quartz-type GeO$_2$, N–Al defect pair ($\mathrm{N_{O}}$–$\mathrm{Al_{Ge}}$), charge +1, C1 symmetry, local vibrational mode: the 2nd highest of 5 found about its light atoms, in a phonon gap; r2SCAN (remark: its lab check passed, but had no case like this); harmonic wavenumber shift Δν for ¹⁵N-for-¹⁴N substitution at the defect's nitrogen atom: -17.9 1/cm
wurtzite AlN in P63mc, Ge on Al's site next to interstitial N, charge -2, Cs symmetry, local vibrational mode: the 2nd highest of 2; r2SCAN (remark: may lie within the host's longitudinal optical band); harmonic wavenumber shift Δν for ¹⁵N-for-¹⁴N substitution at the defect's nitrogen atom: -12.9 1/cm
ferroelectric orthorhombic HfO$_2$, Y–Si defect pair ($\mathrm{Y_{Hf}}$–$\mathrm{Si_{Hf}}$), charge -1, C1 symmetry, local vibrational mode: the 3rd highest of 3, mainly a stretch of O-Si; r2SCAN (remark: its lab check passed, but had no case like this; may lie within the host's longitudinal optical band); harmonic vibrational frequency shift on substituting ³⁰Si for the defect's ²⁸Si: -3.4 1/cm
low quartz (SiO$_2$), S–Al defect pair ($\mathrm{S_{O}}$–$\mathrm{Al_{Si}}$), charge +3, C1 symmetry, local vibrational mode: the only one, mainly a stretch of O-S, in a phonon gap; r2SCAN (remark: its lab check passed, but had no case like this; the structure may be metastable in r2SCAN); isotopic shift of the harmonic frequency on replacing the defect's ³²S with ³⁴S: -7.1 1/cm; change in harmonic vibrational frequency on ¹⁸O labelling of one ¹⁶O lying 1.57 Å from the S of the defect: -32.6 1/cm
InP, vacancy–N defect pair ($\mathrm{V_{P}}$–$\mathrm{N_{P}}$), charge -1, C1 symmetry, local vibrational mode: the 3rd highest of 3; r2SCAN; harmonic wavenumber shift Δν for ¹⁵N-for-¹⁴N substitution at the defect's nitrogen atom: -12.0 1/cm
4H-SiC, vacancy–C defect pair ($\mathrm{V_{Si}}$–$\mathrm{C_{Si}}$), 4H polytype, charge -2, Cs symmetry, local vibrational mode: the 2nd highest of 4 found about its light atoms, mostly of atoms other than the defect's C, in a phonon gap; r2SCAN (remark: its lab check passed, but had no case like this; the ground state's spin is unsure; further local modes may be missing); Δω$_{harm}$ (¹²C→¹³C at defect C): -0.9 1/cm
wurtzite GaN in P63mc, Li on Ga's site next to Mn on Ga's site, charge -2, Cs symmetry, local vibrational mode: the 5th highest of 8, mainly a stretch of N-Li, in a phonon gap; r2SCAN (remark: its lab check passed, but had no case like this); Δω$_{harm}$ (⁷Li → ⁶Li at the defect): 21.1 1/cm; Δω$_{harm}$ (¹⁴N → ¹⁵N at an N site 2.13 Å from the defect Li): -4.6 1/cm
GaAs, Mg–B defect pair ($\mathrm{Mg_{Ga}}$–$\mathrm{B_{Ga}}$), charge -1, Cs symmetry, local vibrational mode: the 4th highest of 6; r2SCAN; harmonic wavenumber shift Δν̃ of the ²⁶Mg-labelled defect relative to the ²⁴Mg defect: -9.6 1/cm
MgO, H–N defect pair ($\mathrm{H_{i}}$–$\mathrm{N_{O}}$), charge +1, Cs but nearly C3v symmetry, local vibrational mode: the 2nd highest of 3, a bend or wag of H across its bond to N; r2SCAN; H→D isotope shift of the defect's harmonic vibrational frequency: -317.0 1/cm; H/D wavenumber ratio in the harmonic approximation on deuteration of the defect: 1.369; isotope shift of the harmonic wavenumber (²⁶Mg in place of ²⁴Mg at a Mg 1.88 Å from the defect's H): -1.5 cm-1
hexagonal La$_2$O$_3$ in P$\bar{3}$m1, Sr–Si defect pair ($\mathrm{Sr_{La}}$–$\mathrm{Si_{La}}$), charge -2, C1 symmetry, local vibrational mode: the 2nd highest of 2, mainly a stretch of O-Si; r2SCAN (remark: its lab check passed, but had no case like this; the structure may be metastable in r2SCAN); harmonic vibrational frequency shift on substituting ³⁰Si for the defect's ²⁸Si: -8.0 1/cm; change in harmonic vibrational frequency on ¹⁸O labelling of one ¹⁶O lying 1.72 Å from the Si of the defect: -21.2 1/cm
HfZrO4 in Pc, Mg on Hf's site next to N on O's site, polar orthorhombic phase, Hf and Zr in alternate (001) planes, charge -1, at a 3-fold site of O, C1 symmetry, local vibrational mode: the only one, mainly a stretch of O-N; r2SCAN (remark: its lab check passed, but had no case like this; may lie within the host's longitudinal optical band); harmonic wavenumber shift Δν for ¹⁵N-for-¹⁴N substitution at the defect's nitrogen atom: -16.3 1/cm; change in harmonic vibrational frequency on ¹⁸O labelling of one ¹⁶O lying 1.52 Å from the N of the defect: -14.7 1/cm
ZrSiO$_4$ in I4$_1$/amd, H–Al defect pair ($\mathrm{H_{i}}$–$\mathrm{Al_{Si}}$), charge 0, C1 symmetry, local vibrational mode: the 4th highest of 4, mostly of atoms other than the defect's H, in a phonon gap; r2SCAN (remark: its lab check passed, but had no case like this; may lie within the host's longitudinal optical band); H→D isotope shift of the defect's harmonic vibrational frequency: -8.7 1/cm; H/D wavenumber ratio in the harmonic approximation on deuteration of the defect: 1.012